Ga on Al's site near the interface of Al2O3 on GaN(0001) (2.8 Å into the amorphous Al2O3 from interface 1, the Ga face, (0001), of GaN against Al2O3, at a site bonded to 6 O) was studied in HISS (remark: one site in one model; shallow levels aren't counted), where its sole stable charge state within the GaN band gap equals 0.00 e. Aluminum diffusing by the vacancy mechanism in NbSi2 (P6222) (replacing silicon, with a silicon-site vacancy as its partner) was studied in DFT (r2SCAN), where its QTAIM charge of Al in the ground-state configuration equals 1.24 e, its local magnetic moment on Al in the most stable configuration equals 0 μB, its relaxation volume Ω_rel of the lowest-energy state equals 1.8 Å3, its shortest Al-Si distance in the lowest-energy state equals 2.52 Å and its shortest Al-Nb distance in the lowest-energy state equals 2.69 Å. Within CCSD(T)//ωB97X-D3(BJ), the gas-phase protolysis MoHCl3 + H2 → MoH2Cl2 + HCl (remark: the same calculation in ωB97M-V missed its lab check on transition metals' reaction enthalpies) is found to have a H(products) − H(reactants) at 298 K of 133.4 kJ/mol. A surface O atom (bonded to H and Zn, and to C of the adsorbate; donating an H bond to O; 0.7 Å above the adsorbate-free surface's top heavy atom) beside intact adsorbed C2H4 on (0001) face of wurtzite-structure ZnO after hydroxylation, carrying 5.6 OH bridges per nm² (adsorption density 0.92 nm⁻²) was studied in r2SCAN ΔSCF on r2SCAN+rVV10 geometries (remark: the slab has an unscreened polarization field; the slab's own field lowers the top's lines by roughly 0.2 eV against the substrate's; a bond of the surface opens), where its O 1s binding energy (referenced to the vacuum level of the adsorbate-free surface, calibrated to one measured line) equals 535.38 eV, its XPS chemical shift of O 1s from the substrate component equals 2.10 eV and its initial-state component of the O 1s binding energy shift with respect to the substrate line equals 0.85 eV. Within r2SCAN+rVV10, the reaction WF6 → WF5* + F* (dissociative adsorption) on bare α-quartz SiO2(0001), closed by siloxane bridges (1.44 nm² cell) (remark: another bond may react more easily; may be largely strain) is found to have a length of the newly formed W–O bond in the product of 1.88 Å and a length of the newly formed F–Si bond in the product of 1.58 Å. the reaction Mo(N(CH3)2)3(NH2)* + H* → Mo(N(CH3)2)2(NH2)* + HN(CH3)2* on Mo/N-terminated β-Mo2N(001) was studied in rev-vdW-DF2 (remark: the saddle is only one stage's, and another may be higher; DFT didn't follow the whole path), where its TS Mo···N distance (bond cleavage) equals 2.35 Å, its N-H bond length in the transition state (forming bond) equals 1.29 Å, its rigid-slab imaginary frequency at the first-order saddle point, given as a positive number equals 945 cm⁻¹, its net charge on the adsorbate at the saddle point (Bader partitioning) equals -0.55 e and its change in forward activation energy on including zero-point energy equals 0.03 eV. Within DFT (r2SCAN), V (Im-3m) (under [111] uniaxial tensile stress) (remark: past the first instability in r2SCAN) is found to have a lowest normal-mode frequency of a small supercell at tensile strain ε = 27.5% (centre-of-mass translations omitted, negative for an unstable mode) of 0.74 THz, a lowest normal-mode frequency of a small supercell at tensile strain ε = 30% (centre-of-mass translations omitted, negative for an unstable mode) of -1.10 THz and a lowest normal-mode frequency of a small supercell at tensile strain ε = 35% (centre-of-mass translations omitted, negative for an unstable mode) of -2.52 THz. Within binary-encounter-Bethe (BEB) theory on G0W0 levels//ωB97X-D3(BJ), gaseous YCl2(NEt2) (name: dichloro(diethylamido)yttrium) (remark: not checked against measurements) is found to have a total ionisation cross section σ_ion for 10 eV electrons of 0.286 Å², a total ionisation cross section σ_ion for 12 eV electrons of 1.23 Å², a total ionisation cross section σ_ion for 15 eV electrons of 4.43 Å², a total ionisation cross section σ_ion for 20 eV electrons of 10.2 Å², a total ionisation cross section σ_ion for 30 eV electrons of 18.1 Å² and a total ionisation cross section σ_ion for 50 eV electrons of 24.4 Å².